DFT results

With ωB97X-D3(BJ), we obtain for gaseous ReF⁺ (sextet, cation of: rhenium monofluoride) a Re–F distance of 1.818 Å.